formula, symmetry, system, functional, remark, result
tetragonal Ti2IrRh9, "P4/mmm, #123", "neutral Rh vacancy (V_Rh) (site 2 of 4), 48-atom cell, μ_i = μ_i(pure element)", PET-OMat-S (machine-learned potential), -, formation energy 2.47 eV
monoclinic Ti6MoCo5, "C2/m, #12", "Ir substituting for Co (Ir_Co) (site 2 of 3), 1 out of 15", DFT-r2SCAN, "doubtful: the cells may be in different spin or electronic states, so their differences needn't come from the stated change", density of states within about 0.4 eV of the Fermi level 0.568 states/eV per atom; net spin moment of the cell 8.827 μB
HfCoPdIn, F-43m, "Cu substituting for Pd, 1 in 8", DFT-r2SCAN, "doubtful: the average over energy may be far from the value at the Fermi level itself, and can even change the other way", spin polarisation near the Fermi level 11.33 %
Pb3SnSe4, P4/mmm, "(110) surface, 12.1 Å film", DFT-PBEsol, -, ionization potential 4.24 eV
monoclinic Sr6Te5Se, "C2/m, #12", -, DFT-r2SCAN, -, formation energy -2.09 eV per atom
rhombohedral ordered In0.25Al0.75N(11-20) slab, "R3m, #160", film 8.0 angstroms in thickness, HSEsol+SOC, -, ionization potential 5.90 eV
Cu2CdGeTe4, I-42m, "As substituting for Te, 1 in 16", DFT-PBEsol, -, substitution energy 0.52 eV
cubic Pd2AuBi, "Fm-3m, #225", "Sb substituting for Bi (Sb_Bi), 1 out of 8", vdW-DF3-opt1, -, density of states within about 0.4 eV of the Fermi level 0.379 states/eV per atom
orthorhombic TaVO5, "Pnma, #62", "Ge substituting for O (Ge_O) (site 3 of 4), 1 out of 20", LDA+U, "doubtful: differences from other cells or methods may come from unequal k-meshes, smearings or other settings", largest spin moment on one atom 1.815 μB
CuMnTe2, P-4m2, -, PBEsol+SOC, -, "density of states within about 0.4 eV of the Fermi level 0.453 states/eV per atom; largest spin moment on one atom 3.941 μB; largest orbital moment on one atom, in size 0.055 μB"
orthorhombic NbPd2, "Immm, #71", -, PET-OMAD-S (machine-learned potential), -, volume 15.3 Å³ per atom
orthorhombic Cu2HgSiS4, "Pmn21, #31", "Au substituting for Hg (Au_Hg), 1 out of 4", PET-OMat-S (machine-learned potential), -, substitution energy 0.40 eV
orthorhombic TiCuB(001) slab, "Cmcm, #63", film 4.5 angstroms in thickness, DFT (LDA), -, work function 4.45 eV
Al7P5As2, R3m, "Ge substituting for As (site 1 of 2), 1 in 8", DFT-PBEsol, "doubtful: the moment doesn't fit the electron count, so bands are partly filled on this k-mesh", net spin moment of the cell 0.556 μB; largest spin moment on one atom 0.114 μB
tetragonal Pd9Ag2Sn, "P4/mmm, #123", -, DFT-r2SCAN, -, density of states within about 0.4 eV of the Fermi level 0.788 states/eV per atom
tetragonal Co2AuCuN, "P4/mmm, #123", -, DFT-PBEsol, -, net magnetic moment 0.43 μB per atom
orthorhombic CsYbCoS3, "Cmcm, #63", "neutral S vacancy (V_S) (next to 2 Co), cell size N_atoms = 36", EV93, 4f moments left out, density of states within about 0.4 eV of the Fermi level 0.496 states/eV per atom; spin polarisation near the Fermi level -3.31 %; net spin moment of the cell 10.51 μB; largest spin moment on one atom 1.960 μB
orthorhombic Pb3SnS4, "Amm2, #38", "As substituting for S (As_S) (next to 3 Pb and 2 Sn), 1 out of 12", DFT (LDA), doubtful, net spin moment of the cell 0.003 μB; largest spin moment on one atom 0.000 μB
RuPtP, -, "(110)-oriented slab, ≈8 Å thick, Pt → Ni substitution at the outermost Pt sites", v2-sregTM, -, work function 4.70 eV
orthorhombic TaMoSi(010) slab, "Ima2, #46", film 9.0 angstroms in thickness, r2SCAN+SOC, -, work function 3.92 eV
tetragonal LaCo2BP, "I4mm, #107", "K substituting for La (K_La), 1 out of 5", DFT-r2SCAN, -, density of states within about 0.4 eV of the Fermi level 0.518 states/eV per atom
tetragonal TiTaC2, "I41/amd, #141", "Si substituting for C (Si_C), 1 out of 16", DFT-PBEsol, -, density of states within about 0.4 eV of the Fermi level 0.299 states/eV per atom
trigonal MgPbSnS3(11-20) slab, "P3m1, #156", film 5.9 angstroms in thickness, DFT-HSE06, -, electron affinity 3.79 eV
monoclinic Sc2W2C3(001) slab, "C2/m, #12", film 10.3 angstroms in thickness, DFT-HSE06, -, density of states within about 0.2 eV of the Fermi level 0.515 states/eV per atom